First-principles data

* cubic SiC (3C, F-43m) doped with 7.6×10²⁰ cm⁻³ Al (1.56% of the Si sites), periodic array of neutral dopants, at the undoped r2SCAN lattice, no spin-orbit coupling: TASK on r²SCAN geometries (remark: the same calculation in HSE06 missed its lab check) hole optical effective mass 0.716 m_0, unscreened plasma frequency 1.21 eV
* SiGe (F-43m) with B on 6.25% of the Ge sites (1.5×10²¹ cm⁻³), ordered alloy, periodic array of neutral dopants, at the undoped r2SCAN lattice, no spin-orbit coupling: r2SCAN (remark: the same calculation in HSE06 missed its lab check) hole optical effective mass 0.353 m_0, unscreened plasma frequency 2.39 eV
* Ga-doped Si3Ge (P-4m2, 1.5×10²¹ cm⁻³, 4.17% of Si sites substituted), ordered alloy, periodic array of neutral dopants, site beside 2 Si and 2 Ge, at the undoped r2SCAN lattice, site symmetry mm2, no spin-orbit coupling: r2SCAN (remark: the same calculation in HSE06 missed its lab check; another form is close in energy, and other methods may prefer it) hole optical effective mass 0.369 m_0, unscreened plasma frequency 2.37 eV
* heavily Al-doped 4H-SiC (P6_3mc) with 2.78% substitution on the Si sublattice (1.3×10²¹ cm⁻³), periodic array of neutral dopants, site beside 4 C (hexagonal), at the undoped r2SCAN lattice, site symmetry 3m, no spin-orbit coupling: r2SCAN (remark: the same calculation in HSE06 missed its lab check; another form is close in energy, and other methods may prefer it) hole optical effective mass 1.17 m_0, unscreened plasma frequency 1.26 eV
* 2H-WS2:Ta (P63/mmc, [Ta] = 7.7×10²⁰ cm⁻³, 4.17% of W sites), bulk layered crystal, periodic array of neutral dopants, at the undoped r2SCAN+rVV10 lattice, no spin-orbit coupling: HSE06 on r²SCAN+rVV10 geometries (remark: this method missed its lab check) hole optical effective mass 0.731 m_0, unscreened plasma frequency 1.20 eV
* 2H-WS2:N (P63/mmc, [N] = 5.7×10²⁰ cm⁻³, 1.56% of S sites), bulk layered crystal, periodic array of neutral dopants, at the undoped r2SCAN+rVV10 lattice, no spin-orbit coupling: TASK on r²SCAN+rVV10 geometries (remark: the same calculation in HSE06 missed its lab check; the mass is rough, as the band is strongly mixed) hole optical effective mass 0.864 m_0, unscreened plasma frequency 0.958 eV
* Ga-substituted SiGe (F-43m, Ge-site dopant fraction 6.25%, dopant concentration 1.5×10²¹ cm⁻³), ordered alloy, periodic array of neutral dopants, at the undoped r2SCAN lattice, no spin-orbit coupling: HSE06 on r²SCAN geometries (remark: this method missed its lab check) hole optical effective mass 0.344 m_0, unscreened plasma frequency 2.42 eV
* B-doped Si (Fd-3m, 9.2×10²⁰ cm⁻³, 1.85 at.% substitutional B), periodic array of neutral dopants, at the undoped r2SCAN lattice, no spin-orbit coupling: HSE06 on r²SCAN geometries (remark: this method missed its lab check) hole optical effective mass 0.372 m_0, unscreened plasma frequency 1.85 eV
* Si3Ge (P-4m2) with Al on 1.04% of the Si sites (3.8×10²⁰ cm⁻³), ordered alloy, periodic array of neutral dopants, site beside 2 Si and 2 Ge, at the undoped r2SCAN lattice, site symmetry mm2, no spin-orbit coupling: r2SCAN (remark: the same calculation in HSE06 missed its lab check; another form is close in energy, and other methods may prefer it) hole optical effective mass 0.335 m_0, unscreened plasma frequency 1.25 eV
* Si3Ge (P-4m2) doped with boron to 3.8×10²⁰ cm⁻³ (3.12% of the germanium sites), ordered alloy, periodic array of neutral dopants, at the undoped r2SCAN lattice, no spin-orbit coupling: TASK on r²SCAN geometries (remark: the same calculation in HSE06 missed its lab check) hole optical effective mass 0.296 m_0, unscreened plasma frequency 1.32 eV
* Si3Ge (P-4m2) doped with gallium to 7.5×10²⁰ cm⁻³ (2.08% of the silicon sites), ordered alloy, periodic array of neutral dopants, site beside 2 Si and 2 Ge, at the undoped r2SCAN lattice, site symmetry mm2, no spin-orbit coupling: LAK on r²SCAN geometries (remark: the same calculation in HSE06 missed its lab check; another form is close in energy, and other methods may prefer it) hole optical effective mass 0.363 m_0, unscreened plasma frequency 1.69 eV
* Si3Ge (P-4m2) doped with boron to 2.5×10²⁰ cm⁻³ (2.08% of the germanium sites), ordered alloy, periodic array of neutral dopants, at the undoped r2SCAN lattice, no spin-orbit coupling: TASK on r²SCAN geometries (remark: the same calculation in HSE06 missed its lab check) hole optical effective mass 0.288 m_0, unscreened plasma frequency 1.10 eV
* 2H-MoSe2 (P63/mmc) with Ta on 3.12% of the Mo sites (5.0×10²⁰ cm⁻³), bulk layered crystal, periodic array of neutral dopants, at the undoped r2SCAN+rVV10 lattice, no spin-orbit coupling: TASK on r²SCAN+rVV10 geometries (remark: the same calculation in HSE06 missed its lab check; the sampled k-points may miss some valleys) hole optical effective mass 0.983 m_0, unscreened plasma frequency 0.841 eV
* boron-doped diamond (Fd-3m, 1.56% of C sites substituted, 2.8×10²¹ cm⁻³), periodic array of neutral dopants, at the undoped r2SCAN lattice, no spin-orbit coupling: HSE06 on r²SCAN geometries (remark: this method missed its lab check) hole optical effective mass 0.516 m_0, unscreened plasma frequency 2.72 eV
* Si (Fd-3m) with Al on 1.85% of the Si sites (9.2×10²⁰ cm⁻³), periodic array of neutral dopants, at the undoped r2SCAN lattice, no spin-orbit coupling: r2SCAN (remark: the same calculation in HSE06 missed its lab check) hole optical effective mass 0.385 m_0, unscreened plasma frequency 1.81 eV
* 3C polytype of SiC (F-43m) with boron substituting for 3.12% of the silicon at a dopant density of 1.5×10²¹ cm⁻³, periodic array of neutral dopants, at the undoped r2SCAN lattice, no spin-orbit coupling: HSE06 on r²SCAN geometries (remark: this method missed its lab check) hole optical effective mass 0.677 m_0, unscreened plasma frequency 1.75 eV
* heavily B-doped 4H-SiC (P6_3mc) with 2.78% substitution on the Si sublattice (1.3×10²¹ cm⁻³), periodic array of neutral dopants, site beside 4 C (hexagonal), at the undoped r2SCAN lattice, site symmetry 3m, no spin-orbit coupling: HSE06 on r²SCAN geometries (remark: this method missed its lab check; another form is close in energy, and other methods may prefer it) hole optical effective mass 0.957 m_0, unscreened plasma frequency 1.39 eV
* 3C polytype of SiC (F-43m) with aluminum substituting for 3.12% of the silicon at a dopant density of 1.5×10²¹ cm⁻³, periodic array of neutral dopants, at the undoped r2SCAN lattice, no spin-orbit coupling: r2SCAN (remark: the same calculation in HSE06 missed its lab check) hole optical effective mass 0.751 m_0, unscreened plasma frequency 1.67 eV
* 2H-MoTe2 (P63/mmc) containing 1.6×10²¹ cm⁻³ substitutional Nb_Mo defects (12.5% of Mo sites), bulk layered crystal, periodic array of neutral dopants, at the undoped r2SCAN+rVV10 lattice, no spin-orbit coupling: HSE06 on r²SCAN+rVV10 geometries (remark: this method missed its lab check; the band is ill-defined at some k-points; the mass is rough, as the band is strongly mixed; the sampled k-points may miss some valleys) hole optical effective mass 1.28 m_0, unscreened plasma frequency 1.32 eV
* Al-doped Si3Ge (P-4m2, 1.5×10²¹ cm⁻³, 12.5% of Ge sites substituted), ordered alloy, periodic array of neutral dopants, at the undoped r2SCAN lattice, no spin-orbit coupling: LAK on r²SCAN geometries (remark: the same calculation in HSE06 missed its lab check) hole optical effective mass 0.399 m_0, unscreened plasma frequency 2.28 eV
* B-substituted SiGe (F-43m, Si-site dopant fraction 6.25%, dopant concentration 1.5×10²¹ cm⁻³), ordered alloy, periodic array of neutral dopants, at the undoped r2SCAN lattice, no spin-orbit coupling: r2SCAN (remark: the same calculation in HSE06 missed its lab check) hole optical effective mass 0.348 m_0, unscreened plasma frequency 2.41 eV
* 3C polytype of SiC (F-43m) with aluminum substituting for 3.7% of the silicon at a dopant density of 1.8×10²¹ cm⁻³, periodic array of neutral dopants, at the undoped r2SCAN lattice, no spin-orbit coupling: r2SCAN (remark: the same calculation in HSE06 missed its lab check) hole optical effective mass 0.789 m_0, unscreened plasma frequency 1.77 eV
* bulk InP (F-43m) in which 3.12% of the phosphorus sites are occupied by germanium (impurity density 6.1×10²⁰ cm⁻³), periodic array of neutral dopants, at the undoped r2SCAN+rVV10 lattice, no spin-orbit coupling: TASK on r²SCAN geometries (remark: the same calculation in HSE06 missed its lab check; the mass is rough, as the band is strongly mixed) hole optical effective mass 0.503 m_0, unscreened plasma frequency 1.30 eV
* 2H-MoSe2:Nb (P63/mmc, [Nb] = 6.7×10²⁰ cm⁻³, 4.17% of Mo sites), bulk layered crystal, periodic array of neutral dopants, at the undoped r2SCAN+rVV10 lattice, no spin-orbit coupling: LAK on r²SCAN+rVV10 geometries (remark: the same calculation in HSE06 missed its lab check; the sampled k-points may miss some valleys) hole optical effective mass 1.05 m_0, unscreened plasma frequency 0.941 eV